First-principles data

1. silicon-doped tetragonal HfO₂ (P42/nmc) at 6.25% cation substitution, dopants stacked in consecutive adjacent cation planes normal to the polar structure's c axis, stress-free, Hf30Si2O64 cell: r2SCAN+rVV10 (remark: the tetragonal cell is distorted, and is tetragonal only on average) mean Bader charge on Si atoms 3.31 e, mean Bader charge on Hf atoms 2.74 e, mean Bader charge on O atoms -1.39 e